Simulation summary

r²SCAN run on HfTcRhIn (F-43m) finished: heat of formation = -0.49 eV atom⁻¹
r2SCAN+rVV10 run on Cs₆RbSiAs₇S₁₅ (P1) finished: heat of formation = -0.79 eV atom⁻¹
r²SCAN run on SrCa₂Zr₆N₉ (C2/m) finished: E_surf for the lowest-energy termination of the most easily formed face = 1.00 J m⁻², WF of the most easily formed facet in its most stable termination = 1.59 eV
r2SCAN+rVV10 run on Ga₄Sb₃As (I-42m) finished: calculated density = 5.55 g/cm³, energy relative to the most stable decomposition products = 15 meV atom⁻¹, atomization energy per atom = 3.18 eV atom⁻¹
r²SCAN run on Zn₈Ti₁₂N₉ (P-3), species: H2 O2 finished: −ΔE_rxn for H₂ uptake = 0.88 eV per molecule, first-step H₂ uptake by mass = 0.12 %, −ΔE_rxn for O₂ uptake = 9.34 eV per molecule, first-step O₂ uptake by mass = 1.9 %
the study of a defect (r2SCAN+rVV10, against HSE06's band edges, with one trapped carrier's self-interaction removed) run on Al₃SbI₆ (Cm), Be atom occupying an Al lattice site finished: mid-gap defect formation energy in the most favourable chemical-potential limit = 0.46 eV
r²SCAN run on MgPdIn (F-43m) finished: magnetic moment = 0.00 μB/atom
r²SCAN run on monoclinic ZrO2 (P21/c), neutral Zr vacancy, Zr-rich finished: E_f = 15.08 eV
GGA-PBEsol run on CaY2Al6 (I41/amd), compare: mixture finished: PBEsol equilibrium volume = 20.10 Å³ per atom, energy of formation ΔEf (GGA-PBEsol) = -0.470 eV atom⁻¹
r2SCANh run on Mg₈Be₈PbSn₁₅P₃₂ (P-4) finished: V/N = 22.2 Å³ per atom
r²SCAN run on SrTaN₂ (P4/nmm) finished: V/N = 15.8 Å³ per atom
r²SCAN run on ZrMnNi4 (F-43m), (331) surface finished: surface energy = 2.38 J m⁻²
r²SCAN run on Ni21Cd2In4SbN7 (P4/mmm) finished: rigidity modulus = 66 GPa, Young's modulus = 179 GPa
r²SCAN run on NaSr₃SiS₃ (I-43m) finished: calculated density = 3.16 g/cm³, energy relative to the most stable decomposition products = 65 meV atom⁻¹, atomization energy per atom = 4.30 eV atom⁻¹
r²SCAN run on CuAsTe (P2₁/m) finished: calculated density = 5.57 g/cm³, energy relative to the most stable decomposition products = 110 meV atom⁻¹, atomization energy per atom = 2.97 eV atom⁻¹, density of states at the Fermi level = 0.12 per eV per atom
HSE06+D3 run on phosphorus trioxide (P-1) finished: heat of formation = -1.70 eV atom⁻¹ [experiment: P4O6 (P21/m): formation enthalpy = -1640.1 kJ/mol, or -1.6998 eV/atom (derived using P4O10 formation enthalpy of -2983.1 kJ/mol)]